First-principles data

| compound | space group | system | method | remark | formation enthalpy [eV] | experiment |
|---|---|---|---|---|---|---|
| MoTiBi2O8 | C2 | neutral oxygen vacancy (VO) (site 2 of 4), vs. pure elements, 24 atoms/cell | LDA | doubtful: it includes the strain energy of another functional's geometry | 4.20 | - |
| titanium dioxide(B) | - | neutral titanium vacancy (VTi) (5-fold site), 36-atom host supercell, O-rich regime | MACE-MPA-0+D3(BJ) (machine-learned potential) | - | 2.40 | - |
| Cu2As | P4/nmm | neutral Cu interstitial, 24-atom cell, Cu-rich | PET-OMat-S (machine-learned potential) | - | 0.65 | - |
| ZnCuO2 | P3m1 | neutral copper vacancy (VCu), vs. pure elements, 36 atoms/cell | LDA | - | 1.75 | - |
| NbTi7N8 | C2/m | neutral titanium vacancy (VTi) (site 2 of 4), vs. pure elements, 32 atoms/cell | PET-MAD-S 1.6 (machine-learned potential) | - | 3.12 | - |
| zinc metasilicate | C2/m | neutral oxygen vacancy (VO) (2-fold site), vs. pure elements, 30 atoms/cell | PBE | - | 5.77 | - |
| NbCu3Se2S2 | Cmm2 | neutral copper vacancy (VCu) (site 2 of 2), vs. pure elements, 32 atoms/cell | PBEsol | - | 1.19 | - |
| Li2Si | R-3m | neutral native lithium interstitial (Li_i), 24-atom host supercell, Si-rich regime | RPBE | - | -0.26 | - |
| FeB-type titanium monosilicide | Pnma | neutral silicon vacancy (VSi), 32-atom host supercell, Si-rich regime | PET-OMAD-S (machine-learned potential) | - | 2.49 | - |
| Ga3PO7 | R3m | neutral native oxygen interstitial (O_i), vs. pure elements, 33 atoms/cell | PBE | doubtful: it includes the strain energy of another functional's geometry | 2.52 | - |
| TaZrC2 | R-3m | neutral tantalum-on-zirconium antisite defect (TaZr), vs. pure elements, 28 atoms/cell | r2SCAN | - | 0.96 | - |
| TiTaC2 | P4/mmm | neutral Ta vacancy, 32-atom cell, from the pure elements | PET-OMat-S (machine-learned potential) | - | 5.76 | - |
| fcc Ir | Fm-3m | neutral Ir vacancy, 36-atom cell, from the pure elements | AM05 | doubtful: it includes the strain energy of another functional's geometry | 2.24 | Ir (Fm-3m): vacancy formation energy = 1.97 eV |
| B11 AuTi | P4/nmm | neutral boron interstitial defect (B_i), 32-atom host supercell, Au-rich regime | PET-OMAD-S (machine-learned potential) | - | 1.34 | - |
| Mo2WTaN4 | P2/m | neutral tungsten-on-molybdenum antisite defect (WMo) (site 1 of 2), vs. pure elements, 32 atoms/cell | PET-OMat-S (machine-learned potential) | - | 0.46 | - |
| zinc blende indium nitride | - | neutral nitrogen vacancy (VN), 32-atom host supercell, In-rich regime | SCAN | doubtful: it includes the strain energy of another functional's geometry | 1.53 | - |